DFT results

monoclinic Pt₇PdGe₄Si₄ (space group Cm) was studied in PBEsol (remark: doubtful: it includes the strain energy of another functional's geometry), where its mixing enthalpy with respect to Cm Pd₂GeSi and Cm Pt₂GeSi equals -10.10 meV atom⁻¹.